Simulation summary

* Li2SrP2O7 (R32, #155): DFT (r2SCAN) shortest P–O distance 1.52 Å, shortest Li–O distance 1.86 Å, shortest Sr–O distance 2.54 Å
* Ti5TaFe4 (P4/mmm): DFT (r2SCAN) shortest Ti–Fe distance 2.54 Å, shortest Ti–Ta distance 2.88 Å
* NpMn2 (Fd-3m, #227): DFT (r2SCAN) closest Mn–Mn contact distance 2.63 Å, shortest Np–Mn distance 3.09 Å
* Rb2GeO2Se (C2/m, #12): r²SCAN+rVV10 shortest Ge–O distance 1.71 Å, shortest Ge–Se distance 2.29 Å, shortest Rb–O distance 2.83 Å
* Rb2NiO2 (I4/mmm, #139): r²SCAN+U shortest Ni–O distance 1.70 Å, shortest Rb–O distance 2.86 Å
* C15H11FN2O3S (P-1): r²SCAN+rVV10 shortest H–N distance 1.01 Å, shortest C–H distance 1.08 Å, shortest C–N distance 1.33 Å, shortest C–F distance 1.34 Å, closest C–C contact distance 1.36 Å, shortest C–O distance 1.41 Å
* NdRhSi3 (I4mm, #107): DFT (r2SCAN) shortest Rh–Si distance 2.36 Å, shortest Nd–Si distance 3.10 Å
* K3Na3ZnF8 (R-3m, #166): DFT (r2SCAN) shortest Zn–F distance 2.06 Å, shortest Na–F distance 2.32 Å, shortest K–F distance 2.59 Å
* BaCuGe2 (R-3m, #166): DFT (r2SCAN) shortest Cu–Ge distance 2.52 Å, shortest Ba–Ge distance 3.31 Å
* Ti4Zn2CN (P-3m1, #164): DFT (r2SCAN) shortest Ti–N distance 2.08 Å, shortest Ti–C distance 2.09 Å, shortest Ti–Zn distance 2.82 Å
* Ni2RhCu5 (C2/m, #12): DFT (r2SCAN) closest Cu–Cu contact distance 2.49 Å, shortest Ni–Cu distance 2.49 Å, shortest Ni–Rh distance 2.53 Å
* TiRuRhGa (F-43m, #216): DFT (r2SCAN) shortest Ru–Ga distance 2.62 Å, shortest Ti–Rh distance 2.62 Å, shortest Ti–Ru distance 2.62 Å
* V3Pd4 (P6/mmm, #191): DFT (r2SCAN) closest V–V contact distance 2.40 Å, closest Pd–Pd contact distance 2.41 Å
* RuIrPdPt (P4mm, #99): DFT (r2SCAN) shortest Ru–Ir distance 2.61 Å, closest Pd–Pd contact distance 2.72 Å, closest Pt–Pt contact distance 2.72 Å
* Dy2B4C (Immm, #71): DFT (r2SCAN) shortest B–C distance 1.49 Å, closest B–B contact distance 1.77 Å, shortest Dy–C distance 2.41 Å
* UHBr2 (R3m, #160): r²SCAN+rVV10 shortest U–H distance 2.29 Å, shortest U–Br distance 3.02 Å
* TiAuZnAl (Pmmm): DFT (r2SCAN) shortest Au–Al distance 2.79 Å, shortest Ti–Zn distance 2.79 Å
* YAgBr4 (C2/m, #12): r²SCAN+rVV10 shortest Y–Br distance 2.76 Å, shortest Ag–Br distance 2.82 Å
* La4Ti9Si4O30 (C2/m): r²SCAN+U shortest Si–O distance 1.59 Å, shortest Ti–O distance 1.83 Å, shortest La–O distance 2.48 Å
* C20H28CoN4O12 (P-1, #2): r²SCAN+rVV10 shortest Co–O distance 2.05 Å
* LaW4O12 (Im-3m, #229): r²SCAN+U shortest W–O distance 1.93 Å, shortest La–O distance 2.67 Å
* GeNTe (C2/m, #12): r²SCAN+rVV10 closest N–N contact distance 1.10 Å, shortest Ge–Te distance 2.69 Å
* BaYBSe4 (P2_1/m, #11): r²SCAN+rVV10 shortest B–Se distance 2.06 Å, shortest Y–Se distance 2.83 Å, shortest Ba–Se distance 3.20 Å
* NaBrCl3 (P1): r²SCAN+rVV10 closest Cl–Cl contact distance 2.08 Å, shortest Br–Cl distance 2.22 Å, shortest Na–Cl distance 2.72 Å
* K2AgPa2Se6 (C2/c, #15): r²SCAN+rVV10 shortest Ag–Se distance 2.71 Å, shortest Pa–Se distance 2.76 Å, shortest K–Se distance 3.24 Å
* ZrMnRu2 (P4/mmm): DFT (r2SCAN) shortest Mn–Ru distance 2.72 Å, shortest Zr–Ru distance 2.72 Å
* Sr2Pt8Ge (Amm2): DFT (r2SCAN) shortest Pt–Ge distance 2.34 Å, closest Pt–Pt contact distance 2.65 Å, shortest Sr–Pt distance 3.10 Å
* Cs2Pt(IO3)6 (R-3, #148): DFT (r2SCAN) shortest I–O distance 1.79 Å, shortest Pt–O distance 2.00 Å, shortest Cs–O distance 3.07 Å
* Ag2CdTiS4 (I-42m, #121): DFT (r2SCAN) shortest Ti–S distance 2.28 Å, shortest Ag–S distance 2.54 Å, shortest Cd–S distance 2.56 Å
* LaAlTe2 (Pm, #6): r²SCAN+rVV10 shortest Al–Te distance 2.68 Å, shortest La–Al distance 3.28 Å
* Pd2Zn (P-3m1, #164): DFT (r2SCAN) shortest Pd–Zn distance 2.55 Å, closest Pd–Pd contact distance 2.66 Å
* Ti6Co2Pt (Immm, #71): DFT (r2SCAN) shortest Ti–Co distance 2.31 Å, shortest Ti–Pt distance 2.60 Å